First-principles data

Within B3LYP-D4/C-PCM with 12 explicit outer waters, aqueous [HfF(OH)(H2O)5]²⁺ (pentagonal bipyramidal, singlet) is found to have a ⟨d(Hf–F)⟩ of 2.035 angstrom, a ⟨r(Hf–O$_{OH}$)⟩ of 1.993 angstrom, a mean Hf–O(H2O) bond length of 2.231 angstrom, a number of solute–outer water hydrogen bonds with the solute as donor of 9 and a count of accepted hydrogen bonds from outer-sphere water of 1.
Within B3LYP-D4/C-PCM with 12 explicit outer waters, [HfF$_{2}$(OH)$_{3}$(H$_{2}$O)]⁻(aq) (octahedrally coordinated, singlet spin state) is found to have a ⟨d(Hf–F)⟩ of 2.048 angstrom, a ⟨r(Hf–O$_{OH}$)⟩ of 2.074 angstrom, a mean Hf–O(H2O) bond length of 2.283 angstrom, a number of solute–outer water hydrogen bonds with the solute as donor of 5 and a count of accepted hydrogen bonds from outer-sphere water of 8.
aqueous [HfF4(H2O)2] (octahedral, singlet) was studied in B3LYP-D4/C-PCM with 12 explicit outer waters, where its ⟨d(Hf–F)⟩ equals 1.998 angstrom, its mean Hf–O(H2O) bond length equals 2.224 angstrom, its number of solute–outer water hydrogen bonds with the solute as donor equals 4 and its count of accepted hydrogen bonds from outer-sphere water equals 3.